AgInGa2As2S2 (Pmc21), bands: hse06, direction: fastest, kelvin: 300, field: 100, length: 50
functional: ensemble Monte Carlo (on r2SCAN's valleys corrected by HSE06)
mean velocity of electrons over their first 50 nm at 100 kV/cm: 4.73 10⁷ cm/s
electron mobility along the field by Monte Carlo: 2800 cm²/(V s)